Formula; Space group; System; Functional; Calculated band gap [eV]
MgCN2; F222; -; DFT-PBEsol; 3.74
WNbTa4; P4/mmm, #123; -; HISS+SOC; 0.00
YPtPdIn; -; (110) film, about 12 Å thick, with Ga for the outermost In; HISS; 0.00
Al3Ga2RuSc3(10-10); P-62m, #189; film 22.9 angstroms in thickness; HSEsol; 0.00
AlTi4SiC2(11-20); P-6m2, #187; film 7.6 angstroms in thickness; HSE12; 0.00
Zn3Hg3Se3STe2; Cm, #8; -; DFT-HSE06; 0.82
Ca12EuSr; R-3, #148; -; DFT-HSE06; 0.00
Al4AgNi3(1 1 0); P4/mmm, #123; film 6.1 angstroms in thickness; r2SCAN+rVV10; 0.00